DFT results

Calculations on a single Sb adatom on Mo(211) with transition-state theory on r2SCAN+rVV10 (remark: this method missed its lab check on barriers; the slab's magnetism may be an artefact) yield a rate per path of hopping in the second easiest direction (25 °C) of 5.2e-15 s⁻¹, a rate per path of hopping in the second easiest direction (100 °C) of 1.1e-09 s⁻¹, a rate per path of hopping in the second easiest direction (250 °C) of 0.0014 s⁻¹ and a rate per path of hopping in the second easiest direction (400 °C) of 3.2 s⁻¹. Calculations on an individual Mn adatom on a bare (100)-oriented cubic TaN substrate with structural distortion with transition-state theory on RPBE with rev-vdW-DF2's prefactor (remark: the same calculation in r2SCAN+rVV10 missed its lab check on barriers; a soft, vacancy-free slab, unlike the real crystal; the prefactor is assumed, and may be tenfold off) yield a rate per path of hopping in the second easiest direction (25 °C) of 4.5e+06 s⁻¹, a rate per path of hopping in the second easiest direction (100 °C) of 6.2e+07 s⁻¹, a rate per path of hopping in the second easiest direction (250 °C) of 1.2e+09 s⁻¹ and a rate per path of hopping in the second easiest direction (400 °C) of 6.6e+09 s⁻¹.